When intact adsorbed Si2Cl6 on pristine W(110) (θ = 0.88 nm⁻²) is calculated with r2SCAN on r2SCAN+rVV10 geometries (remark: at best metastable, as a reacted form is lower), the work function with the adsorbate present is 3.85 eV.

We ran r2SCAN on r2SCAN+rVV10 geometries on the adsorbed product of the step Ti(NMe2)4 → Ti(NMe2)3* + NMe2* on pristine Ta(110) (θ = 0.81 nm⁻²) (remark: the product may have lower forms) and found that its work function with the adsorbate present is 3.09 eV.

When reacted MgCp2 (split into C5H5Mg (on Cu) and C5H5 (on Cu)) on bare Cu(100) (coverage 0.99 per nm²) is calculated with r2SCAN on r2SCAN+rVV10 geometries (remark: other products may be lower), the work function with the adsorbate present is 4.25 eV.

We ran r2SCAN on r2SCAN+rVV10 geometries on intact adsorbed Co(CO)3(NO) on bare Mo(110) (coverage 0.89 per nm²) and found that its work function with the adsorbate present is 5.20 eV.